Simulation summary

Calculations on Si-substituted BP (F-43m, 1.56% Si occupancy on the P site, 6.7×10²⁰ cm⁻³) (neutral dopants in a periodic supercell, undoped r2SCAN lattice parameters, without SOC) with HSE06 on r2SCAN geometries (remark: not checked against measurements) yield a Fermi level below the valence band edge (undoped host with as many holes in rigid bands) of 0.228 eV and a density of states at the Fermi level (undoped host with as many holes in rigid bands) of 4.5e+21 per eV per cm³.

With HSE06 on r2SCAN+rVV10 geometries, we obtain for hexagonal 2H-MoTe2 (P63/mmc) with Te sites 2.08% occupied by Sb (5.4×10²⁰ dopants/cm³) (bulk layered structure, periodically repeated neutral impurities, r2SCAN+rVV10 lattice of the pure host, spin-orbit coupling not included) (remark: not checked against measurements; the sampled k-points may miss some valleys) a Fermi level below the valence band edge (undoped host with as many holes in jellium) of 0.146 eV.

With HSE06 on r2SCAN+rVV10 geometries, we obtain for γ-InSe (R3m) doped with P on 6.25% of the Se sites (1.1×10²¹ cm⁻³) (bulk van der Waals crystal, ordered neutral dopants on the site next to 3 In in the layer's lower half along z, lattice fixed at undoped-host r2SCAN+rVV10 values, 3m site, without spin-orbit coupling) (remark: not checked against measurements; another form is close in energy, and other methods may prefer it) a Fermi level below the valence band edge of 0.357 eV and a Fermi level below the conduction band edge of 1.260 eV.

Calculations on Mn-substituted InP (F-43m, 3.12% Mn occupancy on the In site, 6.1×10²⁰ cm⁻³) (periodic charge-neutral dopants, lattice of the undoped crystal from vdW-corrected r2SCAN (rVV10), site point group -43m, no spin-orbit coupling) with TASK on r2SCAN geometries (remark: not checked against measurements) yield a Fermi level below the valence band edge (undoped host with as many holes in jellium) of 0.182 eV.

With HSE06 on r2SCAN geometries, we obtain for BP (F-43m) with Ge on 6.25% of the P sites (2.7×10²¹ cm⁻³) (periodic array of neutral dopants, at the undoped r2SCAN lattice, no spin-orbit coupling) (remark: not checked against measurements) a Fermi level below the valence band edge (undoped host with as many holes in rigid bands) of 0.554 eV and a density of states at the Fermi level (undoped host with as many holes in rigid bands) of 7.7e+21 per eV per cm³.

Calculations on Si (Fd-3m) with Zn on 1.56% of the Si sites (7.7×10²⁰ cm⁻³) (periodic array of neutral dopants, at the undoped r2SCAN lattice, no spin-orbit coupling) with TASK on r2SCAN geometries (remark: not checked against measurements; the band is ill-defined at some k-points; the Fermi level is uncertain) yield a Fermi level below the valence band edge of 0.366 eV and a Fermi level below the conduction band edge of 1.156 eV.

Calculations on SiGe (F-43m) with a substitutional zinc concentration of 1.5×10²¹ cm⁻³ (6.25% of the silicon sublattice) (non-SOC calculation, ordered alloy host at its undoped r2SCAN lattice constants, periodic neutral impurity array) with LAK on r2SCAN geometries (remark: not checked against measurements) yield a Fermi level below the valence band edge (undoped host with as many holes in jellium) of 0.655 eV.

Calculations on P-substituted CdTe (F-43m, 6.25% P occupancy on the Te site, 9.0×10²⁰ cm⁻³) (neutral dopant repeated periodically, cell clamped at the dopant-free r2SCAN+rVV10 lattice, SO coupling ignored) with r2SCAN (remark: not checked against measurements) yield a Fermi level below the valence band edge (undoped host with as many holes in jellium) of 0.196 eV.

Calculations on AlAs (F-43m) with Be on 3.12% of the Al sites (6.8×10²⁰ cm⁻³) (periodic array of neutral dopants, at the undoped r2SCAN lattice, no spin-orbit coupling) with HSE06 on r2SCAN geometries (remark: not checked against measurements) yield a Fermi level below the valence band edge (undoped host with as many holes in rigid bands) of 0.150 eV and a density of states at the Fermi level (undoped host with as many holes in rigid bands) of 6.7e+21 per eV per cm³.

Calculations on Li-substituted CdTe (F-43m, 3.12% Li occupancy on the Cd site, 4.5×10²⁰ cm⁻³) (neutral dopant repeated periodically, cell clamped at the dopant-free r2SCAN+rVV10 lattice, SO coupling ignored) with TASK on r2SCAN geometries (remark: not checked against measurements) yield a Fermi level below the valence band edge (undoped host with as many holes in jellium) of 0.127 eV.

Calculations on GaSb (F-43m) with C on 3.12% of the Sb sites (5.5×10²⁰ cm⁻³) (periodic array of neutral dopants, at the undoped r2SCAN+rVV10 lattice, no spin-orbit coupling) with LAK on r2SCAN geometries (remark: not checked against measurements) yield a Fermi level below the valence band edge (undoped host with as many holes in jellium) of 0.254 eV.

Calculations on Cd-doped GaAlAs2 (P-4m2, 3.12% of Al sites substituted, 3.4×10²⁰ cm⁻³) (non-SOC calculation, ordered alloy host at its undoped r2SCAN lattice constants, periodic neutral impurity array) with LAK on r2SCAN geometries (remark: not checked against measurements) yield a Fermi level below the valence band edge (undoped host with as many holes in rigid bands) of 0.120 eV and a density of states at the Fermi level (undoped host with as many holes in rigid bands) of 4.6e+21 per eV per cm³.

With LAK on r2SCAN geometries, we obtain for V-doped Ge (Fd-3m, 3.4×10²⁰ cm⁻³, 0.781 at.% substitutional V) (neutral dopants in a periodic supercell, undoped r2SCAN lattice parameters, without SOC, CBM taken at L) (remark: not checked against measurements) a Fermi level below the valence band edge of 0.175 eV and a Fermi level below the conduction band edge of 1.003 eV.

With LAK on r2SCAN+rVV10 geometries, we obtain for zinc-doped γ-InSe, R3m, with Zn substituting for 3.12% of the In atoms (5.3×10²⁰ /cm³) (bulk layered, fixed cell of the undoped crystal (r2SCAN+rVV10), periodic neutral dopants, lower-half site (along z) with 3 Se and 1 In nearest neighbors, 3m site, SOC excluded) (remark: not checked against measurements; another form is close in energy, and other methods may prefer it) a Fermi level below the valence band edge (undoped host with as many holes in jellium) of 0.309 eV.

Calculations on GaAs (F-43m) with a substitutional calcium concentration of 1.4×10²¹ cm⁻³ (6.25% of the gallium sublattice) (neutral dopants in a periodic supercell, undoped r2SCAN lattice parameters, without SOC) with LAK on r2SCAN geometries (remark: not checked against measurements) yield a Fermi level below the valence band edge (undoped host with as many holes in jellium) of 0.340 eV.

Calculations on AlP (F-43m) with a substitutional zinc concentration of 1.5×10²¹ cm⁻³ (6.25% of the aluminum sublattice) (neutral dopants in a periodic supercell, undoped r2SCAN lattice parameters, without SOC) with r2SCAN (remark: not checked against measurements) yield a Fermi level below the valence band edge (undoped host with as many holes in rigid bands) of 0.207 eV and a density of states at the Fermi level (undoped host with as many holes in rigid bands) of 1.1e+22 per eV per cm³.

With r2SCAN, we obtain for BP (F-43m) with Be on 3.12% of the B sites (1.3×10²¹ cm⁻³) (periodic array of neutral dopants, at the undoped r2SCAN lattice, no spin-orbit coupling) (remark: not checked against measurements) a Fermi level below the valence band edge (undoped host with as many holes in jellium) of 0.357 eV.

With r2SCAN, we obtain for Mg-doped InAlP2 (P-4m2, 3.12% of Al sites substituted, 3.4×10²⁰ cm⁻³) (non-SOC calculation, ordered alloy host at its undoped r2SCAN lattice constants, periodic neutral impurity array) (remark: not checked against measurements) a Fermi level below the valence band edge (undoped host with as many holes in rigid bands) of 0.151 eV and a density of states at the Fermi level (undoped host with as many holes in rigid bands) of 4.2e+21 per eV per cm³.

Calculations on 2H-MoS2 (P63/mmc) with V on 3.12% of the Mo sites (5.8×10²⁰ cm⁻³) (bulk layered crystal, periodic array of neutral dopants, at the undoped r2SCAN+rVV10 lattice, no spin-orbit coupling) with r2SCAN on r2SCAN+rVV10 geometries (remark: not checked against measurements) yield a Fermi level below the valence band edge of 0.290 eV and a Fermi level below the conduction band edge of 1.282 eV.

Calculations on ZnSe (F-43m) with a substitutional phosphorus concentration of 1.4×10²¹ cm⁻³ (6.25% of the selenium sublattice) (neutral dopants in a periodic supercell, undoped r2SCAN lattice parameters, without SOC) with r2SCAN (remark: not checked against measurements) yield a Fermi level below the valence band edge of 0.183 eV and a Fermi level below the conduction band edge of 1.991 eV.

Calculations on InP (F-43m) with Ca on 6.25% of the In sites (1.2×10²¹ cm⁻³) (periodic array of neutral dopants, at the undoped r2SCAN+rVV10 lattice, no spin-orbit coupling) with TASK on r2SCAN geometries (remark: not checked against measurements) yield a Fermi level below the valence band edge of 0.217 eV and a Fermi level below the conduction band edge of 2.186 eV.

Calculations on Zn-doped InAlP2 (P-4m2, 3.12% of In sites substituted, 3.4×10²⁰ cm⁻³) (non-SOC calculation, ordered alloy host at its undoped r2SCAN lattice constants, periodic neutral impurity array) with r2SCAN (remark: not checked against measurements) yield a Fermi level below the valence band edge (undoped host with as many holes in jellium) of 0.151 eV.

With TASK on r2SCAN geometries, we obtain for Hg-substituted GaAs (F-43m, 3.12% Hg occupancy on the Ga site, 6.9×10²⁰ cm⁻³) (neutral dopants in a periodic supercell, undoped r2SCAN lattice parameters, without SOC) (remark: not checked against measurements) a Fermi level below the valence band edge (undoped host with as many holes in rigid bands) of 0.236 eV and a density of states at the Fermi level (undoped host with as many holes in rigid bands) of 4.6e+21 per eV per cm³.

Calculations on C-substituted InSb (F-43m, 6.25% C occupancy on the Sb site, 9.0×10²⁰ cm⁻³) (neutral dopant repeated periodically, cell clamped at the dopant-free r2SCAN+rVV10 lattice, SO coupling ignored) with HSE06 on r2SCAN geometries (remark: not checked against measurements) yield a Fermi level below the valence band edge (undoped host with as many holes in jellium) of 0.316 eV.